Computed values

Task: estimate the r2SCAN result for Li5Ni2H13 (P4/m).
Answer: magnetic moment 0.00 μB/atom

Q: What does r²SCAN+rVV10 give for CsAg2TaS4 (I-42m)?
A: The magnetic moment is 0.00 μB/atom.

Task: estimate the PBE result for KInPo2 (I4/mcm).
Answer: magnetic moment 0.00 μB/atom

Task: estimate the vdW-DF-cx result for vacancy-ordered double perovskite Rb2SnBr6.
Answer: magnetic moment 0.00 μB/atom

Q: What does r2SCAN give for KLaRu2O6 (R32)?
A: The magnetic moment is 0.40 μB/atom.

Q: What does r²SCANh give for CsNaMoO4 (P3)?
A: The magnetic moment is 0.00 μB/atom.

Q: What does r²SCAN+rVV10 give for CuNbI2Cl6 (Cm)?
A: The magnetic moment is 0.00 μB/atom.

Q: What does PBE give for Fe2ZrO3F4 (Pmna)?
A: The magnetic moment is 0.00 μB/atom.

Q: What does r²SCAN+rVV10 give for Sc2SnF8 (P4/nmm)?
A: The magnetic moment is 0.00 μB/atom.

Task: estimate the r²SCAN+rVV10 result for Na3MnAgBi2 (C2).
Answer: magnetic moment 0.00 μB/atom

Q: What does PBE give for LuScIr2 (Fm-3m)?
A: The magnetic moment is 0.00 μB/atom.

Q: What does r2SCAN give for Tm8Ir3Au5 (Pm-3m) (remark: 4f moments left out)?
A: The magnetic moment is 0.00 μB/atom.

Q: What does r2SCAN give for Heusler UPd2Pb?
A: The magnetic moment is 0.00 μB/atom.

Task: estimate the r2SCAN result for CaTiVO5 (Pmn21).
Answer: magnetic moment 0.00 μB/atom

Q: What does PBE give for antiperovskite Sc3InB?
A: The magnetic moment is 0.00 μB/atom.

Q: What does r2SCAN give for LuMnSi (P4/nmm)?
A: The magnetic moment is 0.00 μB/atom.

Task: estimate the r2SCAN result for Cu2WO4 (P4/nbm).
Answer: magnetic moment 0.00 μB/atom

Task: estimate the r²SCAN+U+rVV10 result for CrV2I6 (C2/m) (remark: the magnetic order is undecided).
Answer: magnetic moment 1.11 μB/atom

Task: estimate the r2SCAN result for Be(CN)2 (P-43m).
Answer: magnetic moment 0.00 μB/atom

Q: What does r2SCAN give for TiRhIr (Pnma)?
A: The magnetic moment is 0.00 μB/atom.

Q: What does r2SCAN give for HfMnCo2H (P42/mmc)?
A: The magnetic moment is 1.20 μB/atom.

Q: What does r²SCAN+rVV10 give for Cs2CoCrS4 (Fddd)?
A: The magnetic moment is 0.00 μB/atom.

Q: What does r²SCAN+U give for LiMo2O4 (P21)?
A: The magnetic moment is 0.71 μB/atom.

Task: estimate the HSEsol result for TmAgSn2Te4 (Cmmm) (remark: 4f moments left out).
Answer: magnetic moment 0.00 μB/atom

Q: What does r2SCAN give for Na2RuNbO6 (C2/m)?
A: The magnetic moment is 0.00 μB/atom.

Task: estimate the r²SCAN+rVV10 result for CsNa2Au3S3 (Pmma).
Answer: magnetic moment 0.00 μB/atom

Q: What does r²SCAN+U give for calcite LuBO3?
A: The magnetic moment is 0.00 μB/atom.

Q: What does r2SCAN give for CuPt11O16 (P-42m) (remark: the magnetic order is undecided)?
A: The magnetic moment is 0.04 μB/atom.

Q: What does r2SCAN give for Li4CaAs2 (R-3m)?
A: The magnetic moment is 0.00 μB/atom.

Task: estimate the PBE result for FeNiP (Pnma).
Answer: magnetic moment 0.00 μB/atom

Task: estimate the r²SCAN+rVV10 result for MoGe2 (Pnma).
Answer: magnetic moment 0.00 μB/atom

Task: estimate the r2SCAN result for LiRhTl2 (Cmcm).
Answer: magnetic moment 0.00 μB/atom